DFT results

Task: estimate the BEEF-vdW on rev-vdW-DF2 geometries result for an ordered monolayer of the phosphonic acid C11H25O3P (R-PO(OH)2 → RPO3H* + ½ H2, R = undecyl) on clean Ag(111) (remark: this kind of calculation missed its lab check).
Answer: packing density with the lowest energy per molecule among 3.47, 3.97 and 4.63 3.97 molecules/nm²

Q: What does HSE06 on r2SCAN geometries give for an O atom (bonded to 1 In, 1 Ga and 2 Zn; 3.17 Å from the defect) at an O vacancy holding one H (charge +1; as H on metal; the missing O was bonded to 1 In and 2 Ga; nearest metals Ga at 1.7 Å, Ga at 2.2 Å, In at 2.3 Å, In at 3.0 Å and Zn at 3.4 Å) in amorphous InGaZnO_x (In/Ga/Zn molar ratio 2/1/1) (remark: such values missed their lab check; a learned potential made the glass)?
A: The ¹⁷O C_Q is 3.68 MHz.

Task: estimate the DFT-PBEsol result for the band of the Mo-O stretch of O bonded to Hf and Mo (one mode per cell) at the reacting site after the step O-H* + MoO2Cl2 → O-MoO2Cl* + HCl on hydroxylated m-HfO₂(001) surface at a bridging OH coverage of 7.6 nm⁻² (cell covering 1.1 square nanometres) (remark: not checked against measurements; the product may have lower forms).
Answer: IR intensity per cell from the dynamic dipole normal to the surface 24 km/mol

Task: estimate the optB88-vdW//rev-vdW-DF2 result for the reaction Al(N(CH3)2)2(acac)* → Al(N(CH3)2)(acac)* + N(CH3)2* on Al/Cu-terminated θ-CuAl2(101) (acac: acetylacetonate) (remark: the same calculation in rev-vdW-DF2 missed its lab check).
Answer: activation energy from the adsorbed reactant 0.15 eV and saddle-point energy with respect to the gaseous reactant -2.12 eV

Task: estimate the LAK on r2SCAN geometries result for an In atom (neighbours O at 2.10, 2.10, 2.11, 2.16 and 2.45 Å; nearest metal In at 3.09 Å; 4.9 Å from the defect) at an O vacancy holding one H (charge 0; as H on metal; the missing O was bonded to 1 Ga and 2 Zn; nearest metals Zn at 1.6 Å, Zn at 2.0 Å, Ga at 2.3 Å, In at 3.1 Å and Ga at 3.4 Å) in amorphous InGaZnO_x (In/Ga/Zn molar ratio 5/1/3) (remark: a learned potential made the glass; it may ionize in a larger cell; this form is never the stable one in HSE06).
Answer: atomic s spin population ρs in the PAW sphere 0.005 electrons, p-electron spin moment of the atom within its PAW sphere 0.003 electrons and d-orbital spin population in the atom's PAW sphere 0.004 electrons

Q: What does PBE0-D3(BJ)//ωB97X-D3(BJ) give for the gas-phase reaction TaHI₄ + H₂ → TaH₂I₃ + HI (remark: the same calculation in ωB97M-V missed its lab check on transition metals' reaction enthalpies)?
A: The molar reaction enthalpy ΔrH at T = 298 K is 124.9 kJ/mol.

Q: What does B3LYP-D4/C-PCM with no outer waters give for [AsO(C₂O₄)(OH)]2- in aqueous media (distorted seesaw, singlet, ligand bound by 2 carboxyl O; ligand, in any protonation state: oxalate)?
A: The O-H bond distance (most positive H) is 0.974 Å, the ZPE correction is 106.7 kJ/mol and the coordination number of As is 4.

Task: estimate the PBEsol on r2SCAN+rVV10 geometries result for Cd-substituted perovskite BaZrO₃ (1 Cd on Ba sites per 8 formula units) (σ = 0, SG Pm, apc ≤ bpc ≤ cpc) (remark: not checked against measurements).
Answer: site-averaged aa component of the Zr Born effective charge tensor 6.02 e, bb component of the Born effective charge tensor averaged over Zr sites 6.14 e, mean zirconium Born dynamical charge along c 5.97 e, site-averaged aa component of the O Born effective charge tensor -2.90 e, bb component of the Born effective charge tensor averaged over O sites -2.96 e and mean oxygen Born dynamical charge along c -2.88 e

Task: estimate the r2SCAN + harmonic transition-state theory result for a •N=Si2 center near the interface of Si₄O₅N₂ on Si(001) (3.7 Å into the amorphous Si4O5N2 from interface 2, total charge +1, reaction: N-H → bare N + H on a nearby anion) (remark: one path at one site in one model; a carrier stays in the bands, so the reacting atoms have another charge; only H's modes are counted; no tunnelling; not checked against measurements).
Answer: H/D KIE for the forward step at 125 °C 2.7 and H/D KIE for the forward step at 400 °C 2.0

Task: estimate the HSE06+D3(BJ) result for H at an interstitial site near the interface between the WS₂ monolayer and its amorphous HfO₂ overlayer (0.4 Å into the monolayer WS2 from interface 1, bonded to 1 O at charge +1, bonded to 1 Hf at charge -1, Fermi level at the VBM of monolayer WS2, against H2 molecules) (remark: one site in one model; its depth differs with its charge; not checked against measurements).
Answer: formation energy (q = -1) 2.37 eV

Task: estimate the r2SCAN molecular dynamics result for the Sb primary knock-on atom (PKA) in Sb₂Te₃ (tetradymite structure, primary knock-on atom coordinated by 6 Te, 140-atom simulation cell at 0 K with the r2SCAN+rVV10 lattice, recoil roughly antiparallel to one bond (about 3° off), 3° from the nearest bond direction, 127° from [0001], straight-line path passing 0.2 Å from the Te atom 3.2 Å ahead) (remark: not checked against measurements).
Answer: stored defect energy after relaxation (22.6 eV PKA) 3.05 eV and stored defect energy after relaxation (24.8 eV PKA) 3.36 eV

Q: What does rev-vdW-DF2 give for the decomposition of surface-bound SiH₃Cl to surface-bound SiH₃ and Cl on Si-terminated NiSi₂(111) bearing an Cl precoverage of 9.5 per nm² (1.15 nm² of surface per periodic cell) (remark: this method missed its lab check on clean surfaces' barriers; the surface itself rearranges; the layer rearranges into a higher form than its reference, and a lower one may exist)?
A: The activation energy from the adsorbed reactant is 2.96 eV, the reverse reaction barrier with respect to separately adsorbed products is 1.77 eV and the saddle-point energy with respect to the gaseous reactant is 2.71 eV.

Q: What does DFT-HSE06 give for the B_O defect in magnesium oxide MgO (Fm3̄m) (remark: the host's gap may be too narrow)?
A: The (4+/3+) defect level above the top of the valence band is 2.11 eV and the (4+/3+) defect level below the bottom of the conduction band is 4.42 eV.

Q: What does DD-RSH-CAM give for the O_Te defect in zinc-blende CdTe (F4̄3m) (remark: a charge may not be stable)?
A: The highest stable defect charge state is 0.00 e and the lowest thermodynamically stable charge state is -1 e.

Q: What does r2SCAN on HSE06 geometries give for the Naᵢ–Hf_Si center in alpha-quartz SiO₂ (P3₂21) (charge 0, spin 1/2, about C1 symmetry, nucleus: O with 1 Si at 1.59 Å, 1 Hf at 2.03 Å and 1 Na at 2.25 Å, 2.03 Å from the atom with the most spin) (remark: this charge is never the stable one; in a test radical the isotropic part was over 25% off the all-electron value)?
A: The isotropic part of the ¹⁷O hyperfine tensor is -24.6 MHz and the axial component of the ¹⁷O hyperfine tensor, (A∥ − A_iso)/2 is -3.80 MHz.

Q: What does DFT-r2SCAN give for Ar diffusing interstitially in iridium silicide IrSi (Pnma) (Ar kicks out Si and takes its lattice site en route) (remark: not checked against measurements; the small cell strains the interstitial, raising its energy; the small cell strains the saddle, raising its energy; a lower path may have been missed)?
A: The classical (001) in-plane migration barrier (no ZPE) is 3.03 eV and the energy barrier to diffusion parallel to the (001) plane including zero-point vibrational energy is 3.02 eV.